At the r²SCAN+rVV10 with HSE06 band edges level, R-3c Cr2O3(01-12) on R-3m CdCN2(01-12) shows an Ev(Cr2O3) - Ev(CdCN2) of -0.330 eV and an Ec(Cr2O3) - Ec(CdCN2) of 0.617 eV.